DFT results

Formula & Space group & Method & Remark & Result \\
\hline
K2Pd3O6 & P-1 & r2SCAN meta-GGA & the magnetic order is undecided & largest atomic moment 0.50 μB; magnetisation 0.00 T; lead of parallel spins over the best other order -1 meV per magnetic atom \\
K2Fe2Cr3O9 & P2 & r2SCAN+U & - & largest atomic moment 3.66 μB; magnetisation 0.00 T; size of the spin polarisation at Fermi level 0.0 %; lead of parallel spins over the best other order -117 meV per magnetic atom \\
LaMnCuGe2 & Cccm & r2SCAN meta-GGA & - & largest atomic moment 3.61 μB; magnetisation 0.00 T; size of the spin polarisation at Fermi level 0.0 %; lead of parallel spins over the best other order -86 meV per magnetic atom \\
FeRhAs & Pnma & r2SCAN meta-GGA & - & largest atomic moment 2.92 μB; magnetisation 0.00 T; size of the spin polarisation at Fermi level 0.0 %; lead of parallel spins over the best other order -25 meV per magnetic atom \\
YTiGe & P4/nmm & GGA-PBE & - & largest atomic moment 0.36 μB; magnetisation 0.04 T; size of the spin polarisation at Fermi level 25 %; lead of parallel spins over the best other order 5 meV per magnetic atom \\
cobalt(III) oxide & C2/m & r2SCAN+U & - & largest atomic moment 2.75 μB; magnetisation 0.00 T; lead of parallel spins over the best other order -147.7 meV per magnetic atom \\
half-Heusler UNiSn & - & r2SCAN meta-GGA & - & largest atomic moment 1.94 μB; magnetisation 0.00 T; size of the spin polarisation at Fermi level 0.0 %; lead of parallel spins over the best other order -27.5 meV per magnetic atom \\
CuRhCl4 & Imma & r2SCAN meta-GGA & - & largest atomic moment 0.20 μB; magnetisation 0.05 T; size of the spin polarisation at Fermi level 30 %; lead of parallel spins over the best other order 0.0 meV per magnetic atom \\
NaCo3O4 & I-42m & r2SCAN+U & - & largest atomic moment 2.77 μB; magnetisation 0.24 T; lead of parallel spins over the best other order -89 meV per magnetic atom \\
Mn4TiO8 & C2/m & r2SCAN+U & - & largest atomic moment 4.14 μB; magnetisation 0.00 T; lead of parallel spins over the best other order -12 meV per magnetic atom \\
CrAsTe3 & P21/m & r2SCAN+rVV10 & - & largest atomic moment 3.22 μB; magnetisation 0.00 T; lead of parallel spins over the best other order -1 meV per magnetic atom \\
CdCoMnSe4 & Imma & r2SCAN meta-GGA & - & largest atomic moment 3.90 μB; magnetisation 0.31 T; size of the spin polarisation at Fermi level 100 %; lead of parallel spins over the best other order 9 meV per magnetic atom \\
LiAlVO4 & Imma & r2SCAN meta-GGA & - & largest atomic moment 0.76 μB; magnetisation 0.00 T; lead of parallel spins over the best other order -28 meV per magnetic atom \\
Rb2Mn3Te4 & C222 & r2SCAN+rVV10 & - & largest atomic moment 4.31 μB; magnetisation 0.20 T; lead of parallel spins over the best other order -241 meV per magnetic atom \\
RuTcI4Cl2 & C2/m & r2SCAN+rVV10 & - & largest atomic moment 1.82 μB; magnetisation 0.00 T; lead of parallel spins over the best other order -31 meV per magnetic atom \\
Cs2FeO(AsO4) & C2/m & r2SCAN+U & - & largest atomic moment 3.74 μB; magnetisation 0.00 T; lead of parallel spins over the best other order -63 meV per magnetic atom \\
Lu5Mn6C9 & I-43m & r2SCAN meta-GGA & - & largest atomic moment 1.87 μB; magnetisation 0.00 T; size of the spin polarisation at Fermi level 0.0 %; lead of parallel spins over the best other order -167 meV per magnetic atom \\
TaCo3 & I4/mmm & r2SCAN meta-GGA & - & largest atomic moment 1.28 μB; magnetisation 0.71 T; size of the spin polarisation at Fermi level 66 %; lead of parallel spins over the best other order 64 meV per magnetic atom \\
Cr2Si2O7 & P-31m & r2SCAN+U & - & largest atomic moment 2.39 μB; magnetisation 0.00 T; lead of parallel spins over the best other order -130 meV per magnetic atom \\
MoI2Cl & Amm2 & r2SCAN+rVV10 & - & largest atomic moment 1.76 μB; magnetisation 0.00 T \\
VFeC & P4/nmm & r2SCAN meta-GGA & the magnetic order is undecided & largest atomic moment 2.58 μB; magnetisation 1.09 T; size of the spin polarisation at Fermi level 20 %; lead of parallel spins over the best other order 4 meV per magnetic atom \\
BaFeSi2O6 & P4/m & r2SCAN+U & - & largest atomic moment 3.45 μB; magnetisation 0.00 T; lead of parallel spins over the best other order -37 meV per magnetic atom \\
Ba2CrRuO6 & R3m & r2SCAN meta-GGA & - & largest atomic moment 2.12 μB; magnetisation 0.00 T \\
Li5Mn3Sb4 & P-43m & r2SCAN meta-GGA & - & largest atomic moment 4.38 μB; magnetisation 0.60 T; size of the spin polarisation at Fermi level 100 %; lead of parallel spins over the best other order 20 meV per magnetic atom \\
KNaCoO3 & I4mm & r2SCAN+U & - & largest atomic moment 2.87 μB; magnetisation 0.00 T; lead of parallel spins over the best other order -114.5 meV per magnetic atom \\
PbReO3 & Fd-3m & r2SCAN meta-GGA & - & largest atomic moment 1.03 μB; magnetisation 0.00 T; size of the spin polarisation at Fermi level 0.0 %; lead of parallel spins over the best other order -16 meV per magnetic atom \\
MnClF2 & P4/mmm & r2SCAN+rVV10 & - & largest atomic moment 3.35 μB; magnetisation 0.68 T; size of the spin polarisation at Fermi level 100 %; lead of parallel spins over the best other order 107 meV per magnetic atom \\
VSCl & I41md & r2SCAN meta-GGA & - & largest atomic moment 1.75 μB; magnetisation 0.39 T; lead of parallel spins over the best other order 10 meV per magnetic atom \\
iron metagermanate & Cc & r2SCAN+U & - & largest atomic moment 3.38 μB; magnetisation 0.00 T; lead of parallel spins over the best other order -14 meV per magnetic atom \\
Mn6Au2Sn & Fmmm & r2SCAN meta-GGA & - & largest atomic moment 3.91 μB; magnetisation 0.00 T; size of the spin polarisation at Fermi level 0.0 %; lead of parallel spins over the best other order -164 meV per magnetic atom \\
Li5Cr3O8 & F222 & r2SCAN+U & - & largest atomic moment 2.11 μB; magnetisation 0.61 T; size of the spin polarisation at Fermi level 100 %; lead of parallel spins over the best other order 25 meV per magnetic atom \\
Li4AlOsO6 & C2 & r2SCAN meta-GGA & - & largest atomic moment 1.39 μB; magnetisation 0.00 T; lead of parallel spins over the best other order -18 meV per magnetic atom \\